1. PtPdGeSi [Pm, #6], at 5 GPa: DFT-PBE distance from platinum to the furthest atom in its first coordination sphere 3.075 Å, dilatation ΔV/V -3.176 %
2. PtRuO4 [Cmmm, #65], +1.5% uniaxial strain along [010]: DFT-PBEsol distance from platinum to the furthest atom in its first coordination sphere 2.009 Å, mean lateral strain ε_lat -0.288 %
3. Cu4Pt [Immm, #71], +1.6% biaxial strain in the (001) plane: DFT-PBEsol distance from platinum to the furthest atom in its first coordination sphere 2.707 Å, out-of-plane strain normal to (001) -1.455 %
4. PtHfSi2 [Pmc2_1, #26], -2.4% biaxial strain in the (010) plane: DFT-r2SCAN distance from platinum to the furthest atom in its first coordination sphere 2.585 Å, out-of-plane strain normal to (010) 2.366 %
5. Ni2PtFe [Pmma, #51], +1.5% biaxial strain in the (100) plane: DFT-PBEsol distance from platinum to the furthest atom in its first coordination sphere 2.635 Å, out-of-plane strain normal to (100) -1.042 %
6. PtTiZr2Si4 [Pm, #6], -1% biaxial strain in the (001) plane: DFT-r2SCAN distance from platinum to the furthest atom in its first coordination sphere 2.599 Å, out-of-plane strain normal to (001) 1.260 %
7. CdNiPt2 [C2/m, #12], -0.5% biaxial strain in the (010) plane: DFT (LDA) distance from platinum to the furthest atom in its first coordination sphere 2.806 Å, out-of-plane strain normal to (010) 0.550 %
8. PtNi5 [Pmmm], -3% uniaxial strain along [001]: DFT-PBE distance from platinum to the furthest atom in its first coordination sphere 2.602 Å, mean lateral strain ε_lat 0.992 %
9. PtPd2Cd [C2/m], +0.75% biaxial strain in the (100) plane: DFT-PBEsol distance from platinum to the furthest atom in its first coordination sphere 2.855 Å, out-of-plane strain normal to (100) -0.641 %
10. Sr2PtPd3As4 [Cm], +2.4% biaxial strain in the (001) plane: DFT-PBE distance from platinum to the furthest atom in its first coordination sphere 2.599 Å, out-of-plane strain normal to (001) -1.903 %
11. Pd3PtGe2Si2 [Pm, #6], at 4 GPa: DFT-r2SCAN distance from platinum to the furthest atom in its first coordination sphere 2.933 Å, dilatation ΔV/V -2.413 %
12. Ni3Pt2Fe3 [Pmmm, #47], +1% biaxial strain in the (010) plane: DFT-PBEsol distance from platinum to the furthest atom in its first coordination sphere 2.595 Å, out-of-plane strain normal to (010) -1.060 %
13. Ni3PtGe2Si2 [Pm, #6], -0.75% biaxial strain in the (001) plane: DFT-PBE distance from platinum to the furthest atom in its first coordination sphere 2.893 Å, out-of-plane strain normal to (001) 0.759 %
14. PtHfS4 [P2/m, #10], +1.6% uniaxial strain along [001]: PBE+D3(BJ) distance from platinum to the furthest atom in its first coordination sphere 2.446 Å, mean lateral strain ε_lat -0.384 %
15. orthorhombic PtSi [Pnma], +2% biaxial strain in the (100) plane: DFT-PBEsol distance from platinum to the furthest atom in its first coordination sphere 2.968 Å, out-of-plane strain normal to (100) -1.739 %
16. Ni2Pt3Co [C2/m, #12], +1.5% biaxial strain in the (001) plane: DFT-PBEsol distance from platinum to the furthest atom in its first coordination sphere 2.714 Å, out-of-plane strain normal to (001) -1.368 %
17. Pt2GeSi [P2_1/m, #11], +0.5% biaxial strain in the (010) plane: DFT-PBE distance from platinum to the furthest atom in its first coordination sphere 3.176 Å, out-of-plane strain normal to (010) -0.565 %
18. PtNiAl2 [P21], +0.8% biaxial strain in the (010) plane: DFT-PBEsol distance from platinum to the furthest atom in its first coordination sphere 2.964 Å, out-of-plane strain normal to (010) -0.638 %
19. NiPtGe2 [P2_1/m, #11], -0.75% biaxial strain in the (001) plane: DFT-PBEsol distance from platinum to the furthest atom in its first coordination sphere 2.971 Å, out-of-plane strain normal to (001) 0.881 %
20. PtTiTe4 [P2/m, #10], at 2 GPa: PBE+D3(BJ) distance from platinum to the furthest atom in its first coordination sphere 2.756 Å, dilatation ΔV/V -3.535 %
21. BiGaPt2 [Pmmn, #59]: DFT-PBEsol distance from platinum to the furthest atom in its first coordination sphere 2.943 Å
22. PdPtSi2 [Pmn2_1, #31], +1% uniaxial strain along [100]: DFT-PBEsol distance from platinum to the furthest atom in its first coordination sphere 2.892 Å, mean lateral strain ε_lat -0.385 %
23. PtCoSi2 [Pm, #6], at 12 GPa: DFT-PBEsol distance from platinum to the furthest atom in its first coordination sphere 2.877 Å, dilatation ΔV/V -5.012 %
24. Ni9PtFeMn [Amm2, #38], +1.2% biaxial strain in the (001) plane: DFT-PBEsol distance from platinum to the furthest atom in its first coordination sphere 2.557 Å, out-of-plane strain normal to (001) -0.839 %
25. Pt2Fe3Re3 [Amm2, #38]: DFT-PBEsol distance from platinum to the furthest atom in its first coordination sphere 2.758 Å
26. Pd5PtSi3 [Amm2, #38], +1.5% uniaxial strain along [001]: DFT-PBE distance from platinum to the furthest atom in its first coordination sphere 2.485 Å, mean lateral strain ε_lat -0.613 %
27. GaPtCa [Pnma, #62], -2% uniaxial strain along [100]: DFT-r2SCAN distance from platinum to the furthest atom in its first coordination sphere 2.636 Å, mean lateral strain ε_lat 0.632 %
28. Ag2PtH2 [Immm, #71], +1.5% uniaxial strain along [010]: DFT-PBEsol distance from platinum to the furthest atom in its first coordination sphere 1.679 Å, mean lateral strain ε_lat -0.572 %
29. Ni3PtSi4 [Pmc2_1, #26], -3% biaxial strain in the (001) plane: DFT-PBE distance from platinum to the furthest atom in its first coordination sphere 2.836 Å, out-of-plane strain normal to (001) 2.841 %
30. Al4PtCoCu2 [Cmmm, #65]: DFT-PBEsol distance from platinum to the furthest atom in its first coordination sphere 2.964 Å
31. CdAu2Pt4Li [Pmmm, #47]: DFT (LDA) distance from platinum to the furthest atom in its first coordination sphere 2.854 Å
32. NiPtW [Imm2, #44]: DFT-PBEsol distance from platinum to the furthest atom in its first coordination sphere 2.714 Å